DFT results

At the DFT-r2SCAN level, trigonal LaPdPt2Ga2 (P-3m1, trigonal) shows a N(EF) of 0.37 per eV per atom.
At the r2SCAN+rVV10 level, monoclinic Ba(C2H2O4)(C2O4)·2H2O (C2/c, monoclinic) shows a rigidity modulus of 18.6 GPa, an elastic modulus of 47.2 GPa, a Poisson ratio of 0.27, a ρ_calc of 2.79 g/cm^3, a bulk modulus of 33.2 GPa and a universal anisotropy index A^U of 0.72.
According to DFT-r2SCAN, monoclinic NaIn(SeO4)2 (C2/m, monoclinic) has an energy offset between the first and second valence bands of 0.27 eV.
According to DFT-r2SCAN, tetragonal LaRhPtAs2 (P4/nmm, tetragonal) has a bare plasma frequency ωpl of 3.20 eV, a vF,rms of 5.31 ×10⁵ m/s, a ρλ of 27.9 ×10⁻¹⁶ Ω m², a minimum plasma frequency of 2.54 eV, an ωp,max of 3.48 eV and a ρ0λ along the best axis of 22.9 ×10⁻¹⁶ Ω m².